hybrid DFT (HSE06) gives rhombohedral InAu2Sb in No. 166 (uniaxially strained by +2.4% along [1-100]) a density of states N(E) averaged over approximately E_F ± 0.2 eV of 0.385 states/eV per atom, a Fermi-surface average of v_F of 12.11 10⁵ m/s and a uniaxial stress (+ tensile, − compressive) of -0.209 GPa. WC predicts that tetragonal ordered Zr0.5Ti1.5Ge in No. 107 has a density of states N(E) averaged over approximately E_F ± 0.2 eV of 0.992 states/eV per atom. DFT (r2SCAN) gives orthorhombic RuCu3 in No. 65 a density of states N(E) averaged over approximately E_F ± 0.2 eV of 0.337 states/eV per atom, an intraband plasma frequency ω_p (isotropic average) of 5.639 eV and a ⟨ρλ⟩ (orientational average) of 11.42 10⁻¹⁶ Ω m². TM predicts that monoclinic V2NbC2 in No. 15 has a density of states N(E) averaged over approximately E_F ± 0.2 eV of 0.540 states/eV per atom. DFT (r2SCAN) gives monoclinic CSi7 in No. 8 a density of states N(E) averaged over approximately E_F ± 0.2 eV of 0.031 states/eV per atom. WC predicts that cubic BaMgZn2 in No. 225 has a density of states N(E) averaged over approximately E_F ± 0.2 eV of 0.605 states/eV per atom and a Fermi-surface average of v_F of 4.155 10⁵ m/s. vdW-DF-cx predicts that tetragonal VGeP in No. 129 (keeping the TaGeP lattice) has a density of states N(E) averaged over approximately E_F ± 0.2 eV of 0.379 states/eV per atom. DFT (PBEsol) gives AlB2-type tantalum diboride (uniaxially strained by -2% along [11-20]) a density of states N(E) averaged over approximately E_F ± 0.2 eV of 0.336 states/eV per atom, a Fermi-surface average of v_F of 8.790 10⁵ m/s, a total energy per atom referenced to zero strain of 6.408 meV/atom and a uniaxial stress (+ tensile, − compressive) of -11.72 GPa. DFT (r2SCAN) predicts that tetragonal WMoRu in No. 129 (keeping the NbMoRu lattice) has a density of states N(E) averaged over approximately E_F ± 0.2 eV of 0.673 states/eV per atom, an intraband plasma frequency ω_p (isotropic average) of 4.032 eV, an intraband plasma frequency ω_p (E ∥ ab) of 4.583 eV, a ħω_p,c of 2.600 eV, a ⟨ρλ⟩ (orientational average) of 12.70 10⁻¹⁶ Ω m² and a ρ_0λ within the basal plane of 9.648 10⁻¹⁶ Ω m². r2SCAN+D3(BJ)-ATM+SOC gives cubic TiPdCuIn in No. 216 a density of states N(E) averaged over approximately E_F ± 0.2 eV of 0.484 states/eV per atom and a Fermi-surface average of v_F of 3.523 10⁵ m/s. hybrid DFT (HSE06) predicts that orthorhombic Ti3Ru in No. 71 ((001)-plane biaxial strain: -1%) has a density of states N(E) averaged over approximately E_F ± 0.2 eV of 0.741 states/eV per atom, a Fermi-surface average of v_F of 3.190 10⁵ m/s, a total energy per atom referenced to zero strain of 3.462 meV/atom and a mean biaxial stress (tension positive) of -3.498 GPa. DFT-LDA predicts that tetragonal CaTi2Ga4 in No. 139 (remark: doubtful: the average over energy may be far from the value at the Fermi level itself, and can even change the other way) has a density of states N(E) averaged over approximately E_F ± 0.2 eV of 0.843 states/eV per atom. SCAN+rVV10 gives tetragonal ordered W0.5Mo0.5Si2 in No. 123 a density of states N(E) averaged over approximately E_F ± 0.2 eV of 0.067 states/eV per atom. rSCAN gives orthorhombic ScAlGa in No. 63 (keeping the ScAlSi lattice) a density of states N(E) averaged over approximately E_F ± 0.2 eV of 0.470 states/eV per atom. DFT-LDA gives monoclinic TaW2CN2 in No. 8 a density of states N(E) averaged over approximately E_F ± 0.2 eV of 0.292 states/eV per atom. hybrid DFT (HSE06) predicts that La2AsTe in P4/mmm (on the lattice of La2AsSe) has a density of states N(E) averaged over approximately E_F ± 0.2 eV of 0.277 states/eV per atom and a Fermi-surface average of v_F of 8.960 10⁵ m/s. AM05+SOC predicts that MoZnAl2 in I4/mmm has a density of states N(E) averaged over approximately E_F ± 0.2 eV of 0.096 states/eV per atom. r2SCAN+rVV10+SOC gives tetragonal HfSb2 (hafnium diantimonide) in No. 129 (shear strain of +4.5% between the [110] and [001] directions) a density of states N(E) averaged over approximately E_F ± 0.2 eV of 0.325 states/eV per atom, a total energy per atom referenced to zero strain of 4.376 meV/atom and a σ_shear of 1.345 GPa. DFT (PBEsol) gives tetragonal Ti2RuZn in No. 123 a density of states N(E) averaged over approximately E_F ± 0.2 eV of 0.438 states/eV per atom, a Fermi-surface average of v_F of 3.317 10⁵ m/s, a Hill-averaged shear modulus G_H of 80.42 GPa, a Young's modulus (Voigt–Reuss–Hill average) of 208.2 GPa, an elastic stiffness c11 of 302.1 GPa and an elastic stiffness c12 of 108.5 GPa. DFT (r2SCAN) predicts that niobium gallium carbide MAX phase ((11-20)-plane biaxial strain: +2.4%) has a density of states N(E) averaged over approximately E_F ± 0.2 eV of 0.438 states/eV per atom, a total energy per atom referenced to zero strain of 17.82 meV/atom and a mean biaxial stress (tension positive) of 8.009 GPa. hybrid DFT (HSE06) gives orthorhombic ScIrGa2 in No. 63 (at p = 4.5 GPa) a density of states N(E) averaged over approximately E_F ± 0.2 eV of 0.455 states/eV per atom. HISS predicts that monoclinic VP4 (vanadium tetraphosphide) in No. 15 has a density of states N(E) averaged over approximately E_F ± 0.2 eV of 0.291 states/eV per atom. hybrid DFT (HSE06) gives tetragonal Ta3W3N4 in No. 99 a density of states N(E) averaged over approximately E_F ± 0.2 eV of 0.204 states/eV per atom. optPBE-vdW predicts that tetragonal BaZnGa2Al in No. 119 has a density of states N(E) averaged over approximately E_F ± 0.2 eV of 0.362 states/eV per atom. HSEsol predicts that tetragonal YHfIr2Al in No. 119 has a density of states N(E) averaged over approximately E_F ± 0.2 eV of 0.537 states/eV per atom. MS-PBEl predicts that Ta2Ru in I4/mcm has a density of states N(E) averaged over approximately E_F ± 0.2 eV of 0.928 states/eV per atom. SCAN gives hexagonal SrPt3Al2 in No. 191 a density of states N(E) averaged over approximately E_F ± 0.2 eV of 0.284 states/eV per atom. AM05 gives tetragonal BaCa4Cd in No. 123 ((001)-plane biaxial strain: +1.5%) a density of states N(E) averaged over approximately E_F ± 0.2 eV of 1.014 states/eV per atom, a total energy per atom referenced to zero strain of 0.746 meV/atom and a mean biaxial stress (tension positive) of 0.335 GPa. SCAN gives hexagonal Ti2RhPdGa2 in No. 187 a density of states N(E) averaged over approximately E_F ± 0.2 eV of 0.495 states/eV per atom. DFT (r2SCAN) gives cubic CaAg5 in No. 216 a density of states N(E) averaged over approximately E_F ± 0.2 eV of 0.404 states/eV per atom. DFT (r2SCAN) predicts that hexagonal Sc4SnO2Se in No. 187 has a density of states N(E) averaged over approximately E_F ± 0.2 eV of 0.392 states/eV per atom. LAK gives tetragonal InGaAsBi in No. 115 a density of states N(E) averaged over approximately E_F ± 0.2 eV of 0.029 states/eV per atom.